| formula | space group | system | theory | calculated maximum gap around the Fermi energy [eV] | calculated ε(lowest unoccupied) − ε(highest occupied) [eV] |
|---|---|---|---|---|---|
| Ag₂ReTcO₈ | I-4 | neutral V_O (next to 1 Tc), 24-site supercell | SCAN | 1.177 | 1.177 |